Simulation summary

1. HfNi$_{5}$RuZn (Amm2, no. 38): MACE-MPA-0 (machine-learned potential) B$_{0}$ 167 GPa
2. Cu$_{7}$Al$_{6}$ (R-3m, no. 166): EAM (force field) B$_{0}$ 103 GPa
3. Al$_{3}$In$_{2}$GaP$_{4}$As$_{2}$ (Cm, no. 8): MACE-MPA-0 (machine-learned potential) B$_{0}$ 78 GPa
4. Ti4GaSn (P-6m2): PBEsol B$_{0}$ 127 GPa
5. SrAg$_{2}$GeS$_{4}$ (I222, no. 23): PET-MAD-S 1.6 (machine-learned potential) B$_{0}$ 44 GPa
6. Fe$_{7}$Co$_{5}$Ni$_{2}$ (P4/mmm, no. 123): PBEsol B$_{0}$ 214 GPa
7. W$_{2}$S$_{5}$O (I4/mmm, no. 139): PBEsol B$_{0}$ 117 GPa
8. Rb$_{3}$Ag$_{3}$As$_{2}$ (R-3m, no. 166): PBEsol B$_{0}$ 24 GPa
9. Ca$_{3}$InGa (Cmcm, no. 63): MACE-MPA-0 (machine-learned potential) B$_{0}$ 26 GPa
10. Ga$_{5}$PAs$_{3}$Sb (R3m, no. 160): PET-OMat-S (machine-learned potential) B$_{0}$ 57 GPa
11. La$_{2}$SnPbO$_{2}$ (P4mm, no. 99): HSE06 B$_{0}$ 63 GPa
12. ZrCuGa (Pnma, no. 62): PBEsol B$_{0}$ 136 GPa
13. SiTe (Cmc21): r2SCAN+D3(BJ) B$_{0}$ 28 GPa
14. SrPdGa2Si (C2): PBEsol B$_{0}$ 82 GPa
15. Mn$_{3}$Rh$_{2}$Se$_{8}$ (C2/m, no. 12): MACE-MPA-0 (machine-learned potential) (remark: not the ground state) B$_{0}$ 39 GPa
16. MgIn$_{2}$Se$_{2}$Te$_{2}$ (C2, no. 5): PBEsol B$_{0}$ 27 GPa
17. MnNi$_{6}$Sb (P-6m2, no. 187): SevenNet-l3i5 (machine-learned potential) (remark: not the ground state) B$_{0}$ 178 GPa
18. Cd4HgS2Se3 (Cm): PET-OMAD-S (machine-learned potential) B$_{0}$ 54 GPa
19. Li$_{4}$Si$_{2}$SeS$_{5}$ (Cm, no. 8): r²SCAN B$_{0}$ 38 GPa
20. CaMg$_{2}$Cu$_{2}$ (C2/m, no. 12): SevenNet-l3i5 (machine-learned potential) B$_{0}$ 42 GPa
21. Hf4Ti3C2N5 (R3m): PET-OMat-S (machine-learned potential) B$_{0}$ 241 GPa
22. Ga$_{5}$N$_{2}$P$_{2}$Sb (R3m, no. 160): PBEsol B$_{0}$ 84 GPa
23. Ti$_{4}$SnC$_{2}$Se (P-6m2, no. 187): PBEsol B$_{0}$ 158 GPa
24. Hf$_{3}$VAl$_{2}$C$_{2}$ (P3m1, no. 156): PET-OMat-S (machine-learned potential) B$_{0}$ 142 GPa
25. Al$_{3}$GaP$_{3}$Sb (Amm2, no. 38): PBEsol B$_{0}$ 76 GPa
26. Sc$_{4}$Li$_{2}$AlGa$_{3}$ (Amm2, no. 38): PET-OMAD-S (machine-learned potential) B$_{0}$ 61 GPa
27. Fe$_{3}$PtPd$_{2}$ (Pmmm, no. 47): EAM (force field) B$_{0}$ 182 GPa
28. CrPd$_{4}$Au$_{4}$ (I4/mmm, no. 139): PBEsol (remark: not the ground state) B$_{0}$ 183 GPa
29. MgZrPtPd (F-43m): EAM (force field) B$_{0}$ 165 GPa
30. Ca2OS (Pmmn): PBEsol B$_{0}$ 73 GPa
31. Sr3InO (P63/mmc): PBEsol B$_{0}$ 34 GPa
32. Sc$_{6}$Se$_{2}$S$_{3}$ (C2/m, no. 12): PET-MAD-S 1.6 (machine-learned potential) B$_{0}$ 85 GPa